Calculated properties

a-InGaZnO4 at a low density of 4.75 g/cm³, Ga atom (bonded to 5 O at 1.86 to 2.01 Å), defect-free, melt-quenched sample 4 | r²SCAN (remark: such values missed their lab check; a learned potential made the glass; the sign means little, as η is near 1) | ⁷¹Ga C_Q -8.2 MHz | asymmetry ηQ of the quadrupole coupling tensor 0.90
(100) surface of δ-ZnCl2, reaction Zn(NMe3)* + 2 Cl* → Zn vacancy + ZnCl2(NMe3)(g) at a top Zn atom (originally bonded to 4 Cl), lateral cell area of 1.82 nm² | RPBE//r²SCAN+rVV10 (remark: not checked against measurements) | ΔE_des of the etch product 0.59 eV
Si0.5Ge0.5(100)(2×1) at 1 ML H coverage (one H on each dimer atom), reaction Ge-H* + SiH2Cl2 → Ge-SiH2Cl* + HCl, 1.22 nm² surface unit cell, gas-phase pressure of 10 Pa | transition-state theory on rev-vdW-DF2//r²SCAN+rVV10 (remark: this method missed its lab check on sticking probabilities; one random arrangement of the alloy; with estimated vibrations) | log10(net TOF / s⁻¹) at 150 °C, without competing reactions -14.7 | log10(net TOF / s⁻¹) at 250 °C, without competing reactions -11.8 | log10(net TOF / s⁻¹) at 350 °C, without competing reactions -9.8 | log10(net TOF / s⁻¹) at 450 °C, without competing reactions -8.3
gaseous CoI(CO)2, name: dicarbonyliodocobalt | PBE0-D3(BJ)//ωB97X-D3(BJ) (remark: not checked against measurements; probably a little low, as the bonds to iodine come out too short) | vertical electron affinity EA_v 1.44 eV | VDE (anion) 2.08 eV
iridium (Ir) in Fm-3m, self-supporting film (orientation (111), thickness 1.11 nm), 5 ML, T = 300 K, I ∥ [1-21] | PBEsol on rescaled r²SCAN geometries (remark: not checked against measurements) | ballistic conductance per unit width G/W 25.5 G₀/nm | ballistic Landauer conductance per cross-sectional area G/A 1.79 ×10¹⁵ S/m² | ballistic conductance per unit area relative to bulk 0.882 | conductivity normalised by its bulk value at the same constant τ 0.738
rearranged form of amorphous Al2O3 with OH, after adsorbing 0.9 HF per nm², removal of one surface atom as H2O(g), 1.11 nm² cell | rev-vdW-DF2//r²SCAN+rVV10 (remark: not checked against measurements; a rebuilt layer, which a real surface needn't reach; an upper bound; one patch of a glass that a learned potential made) | minimum removal energy over the sites sampled, any ligands coming from the surface 1.11 eV
dissociative attachment of a free electron to GaCl2(PH3) (gas phase, products GaCl(PH3)⁻ and Cl) | B2GP-PLYP-D3(BJ)//ωB97X-D3(BJ) (remark: not checked against measurements) | thermochemical onset at 0 K 2.18 eV
clean (100) surface of TiN, O atom (in C2F3O2; bonded to C, and to Ti of the surface; one of 2 alike) of reacted CF3COOH (split into C2F3O2 (on Ti) and H (on N)), surface concentration Γ = 0.86 nm⁻² | PBEsol ΔSCF on r²SCAN+rVV10 geometries (remark: not checked against measurements; other products may be lower) | ΔEB(O 1s) relative to C-bonded O in CF3COOH gas with the surface's pre-adsorption work function added -4.32 eV
Al2O3 on GaAs(001) (Ga-term.), O atom (bonded to 4 Al at 1.88 to 2.19 Å; 3.4 Å into the amorphous Al2O3 from the interface) in a stack | HSE06 (remark: one small model of the interface) | ground-state intrinsic atomic orbital (IAO) charge on the oxygen atom -0.89 e
alpha-quartz SiO2 in P3221, As on Si's site next to F on O's site, in its lowest form at each charge | HSE06 (remark: not checked against measurements) | change in defect formation energy at -1.5% volumetric strain under hydrostatic deformation, charge state 0 80 meV | change in defect formation energy at +1.5% volumetric strain under hydrostatic deformation, charge state 0 -73 meV | ΔE_form (-2% biaxial strain, (001) plane, q = 0) 219 meV | ΔE_form (+2% biaxial strain, (001) plane, q = 0) -181 meV | E_form(ε = -1%) − E_form(ε = 0), uniaxial σ ∥ [100], q = 0, lowest-energy orientation 26 meV | E_form(ε = +1%) − E_form(ε = 0), uniaxial σ ∥ [100], q = 0, lowest-energy orientation -60 meV
wurtzite beryllium oxide, F_i center, charge state -1, free-carrier scattering neglected, defect concentration 1 × 10²⁰ cm⁻³, directionally averaged | r²SCAN + T-matrix and Boltzmann transport (remark: this method missed its lab check on dopants that give free carriers; the defect's scattering is probably a little low) | lattice thermal conductivity κL at 300 K for a boundary mean free path of 20 nm 37.5 W m⁻¹ K⁻¹ | lattice thermal conductivity κL at 300 K for a boundary mean free path of 100 nm 70.7 W m⁻¹ K⁻¹ | lattice thermal conductivity κL at 300 K for a boundary mean free path of 1000 nm 108 W m⁻¹ K⁻¹
anatase polymorph of TiO2 with substitution of 2 Ti by La and 2 O by Cl in every 8 formula units, fully optimized lattice, most stable atomic arrangement found | HSE06 on r²SCAN+rVV10 geometries (remark: the same calculation in r2SCAN+rVV10 missed its lab check; the rutile cell is probably only metastable; the rutile cell is partly reconstructed; the anatase cell is probably only metastable; the anatase cell is partly reconstructed; these methods wrongly put other TiO2 phases below rutile) | ΔE vs. rutile -1.8 meV per formula unit
dissociative electron ionisation of an isolated GaF2(NH2) molecule into GaF2⁺, neutral NH2 and 2 outgoing electrons | ωB97M-V//ωB97X-D3(BJ) (remark: not checked against measurements) | thermochemical onset at 0 K 12.95 eV
H-covered Ge(001)-2×1, band of the antisymmetric stretch of H bonded to two Ge (one mode per cell) at the reacting site after the step H* + H* → H2(g) (with both atoms from the first of two neighbouring top atoms that aren't dimerised (GeH-H and GeH-H); each site atom also has an outer H), 2.6 nm² cell | PBEsol (remark: not checked against measurements; the product may have lower forms; rough, from few k-points) | infrared band strength per cell, summed over the two in-plane axes 3700 km/mol
4H-silicon carbide, P_C center, Wyckoff 2a site with 4 Si neighbours, mean distance 1.89 Å, chemical potentials set to the elemental phases | HSE06 (remark: not checked against measurements) | formation energy with the Fermi level at midgap 1.70 eV | preferred defect charge q with the electron chemical potential at mid-gap 1 e | formation energy in the +1 charge state with the Fermi level at the valence band maximum 0.13 eV | formation energy in the 0 charge state with the Fermi level at the valence band maximum 3.22 eV
(0001) surface of ruthenium with all fcc hollow sites occupied by hydrogen atoms, butanethiol adsorbed, 1.01 nm² surface unit cell, gas-phase pressure of 10 Pa | transition-state theory on optB88-vdW//r²SCAN+rVV10 (remark: not checked against measurements) | log10(equilibrium coverage) of the molecularly adsorbed species at 250 °C, as a fraction of sites and with reactions neglected -6.8
RhBr(CO)⁻ + CO channel of dissociative attachment to RhBr(CO)2 in the gas phase | B2GP-PLYP-D3(BJ)//ωB97X-D3(BJ) (remark: not checked against measurements) | thermochemical onset at 0 K -1.01 eV
polar orthorhombic (Pca21) ZrO2 with Y on 6.25% of the cation sites and Nb on 6.25% of the cation sites, (001) film at -2% biaxial strain, one quasi-random Zr28Y2Nb2O64 cell, uniform polarization reversal with the polar and spacer layers swapping roles | LDA (remark: the same calculation in r2SCAN+rVV10 missed its lab check; real films switch at far lower fields) | intrinsic coercive field from the maximum slope of the switching path, forward 8.7 MV/cm | ideal coercive field from the steepest point of the switching energy profile, backward 9.8 MV/cm
silicon dangling bond (three carbon neighbors) with added hydrogen near the interface between SiO2 and the polar faces of 4H-SiC (model 2), 0.8 Å inside 4H-SiC from interface 1, SiO2/4H-SiC on the (0001) Si face | r²SCAN (remark: one site in one model; a lower structure may be missing; the same calculation in HSE06 missed its lab check) | binding energy (positive if bound) relative to interstitial H 7.2 Å into the 4H-SiC (Fermi level at the VBM of 4H-SiC) 1.14 eV | binding energy (positive if bound) relative to interstitial H 7.2 Å into the 4H-SiC (Fermi level at mid-gap of 4H-SiC) 3.71 eV | binding energy (positive if bound) relative to interstitial H 7.2 Å into the 4H-SiC (Fermi level at the CBM of 4H-SiC) 2.64 eV
bixbyite indium(III) oxide, C_O–F_O complex, most stable geometry for each charge state | DD-r²SCAN (remark: not checked against measurements) | relaxation volume in charge state +1 with the Fermi level at the valence band maximum 6.7 Å3 | relaxation volume in charge state +1 with the Fermi level at the conduction band minimum 12.4 Å3 | min. slope of formation energy vs. (001) biaxial tensile strain across orientational variants of the defect, q = +1, EF = VBM -185 meV/% | (dE_f/dε_∥)_max over orientations, (001) biaxial strain, tension positive, q = +1, EF = E_VBM 99 meV/% | strain sensitivity of the defect formation energy under [110] uniaxial tensile stress, signed minimum over orientations (q = +1, Fermi level at VBM) -118 meV/% | maximum strain derivative of the defect formation energy over orientations, uniaxial tension along [110], charge state +1, Fermi level at the VBM 69 meV/%
amorphous HfO2 with 6.7 OH per nm², tetrakis(dimethylamido)hafnium adsorbed on a full inhibitor layer of butylamine (bound by BuNH2 + OH* → C4H10N* + H2O; 4.2 per nm²), less one molecule per cell,, 1.19 nm² cell | transition-state theory on optB88-vdW//r²SCAN+rVV10 (remark: not checked against measurements; one patch of a glass that a learned potential made; the adsorbed precursor has a lower state, perhaps behind a barrier; with estimated vibrations) | Arrhenius Ea for molecular desorption at 250 °C 1.02 eV | lg(k_des/s⁻¹), molecular desorption, T = 150 °C 6.9 | lg(k_des/s⁻¹), molecular desorption, T = 250 °C 9.3 | lg(k_des/s⁻¹), molecular desorption, T = 350 °C 10.8
two-atom system of uncharged N and K in free space, lowest-energy state found, μ > 0 for K(δ+) polarity | scalar-relativistic r²SCAN | electric dipole moment μ(r = 1.4 Å) 5.04 D | electric dipole moment μ(r = 1.5 Å) 5.39 D | electric dipole moment μ(r = 1.6 Å) 5.72 D | electric dipole moment μ(r = 1.8 Å) 5.93 D | electric dipole moment μ(r = 2 Å) 7.02 D | electric dipole moment μ(r = 2.2 Å) 8.04 D
H at an interstitial site in amorphous In-Ga-Zn oxide (In:Ga:Zn = 2:3:1 at. ratio), EF = E_CBM, μ = ½E(H2) | r²SCAN (remark: a learned potential made the glass; the activation energy is too high, to judge by measurements) | sample-to-sample σ of the lowest-site formation energy plus long-range migration barrier, q = +1 0.11 eV
reaction SiO* → O* + Si* on Si-terminated hexagonal MoSi2(10-11) | r²SCAN+rVV10//rev-vdW-DF2 (remark: the same calculation in rev-vdW-DF2 missed its lab check) | activation energy (Ea) relative to the adsorbed reactant state 0.55 eV | transition-state energy relative to the gas-phase reactant -2.51 eV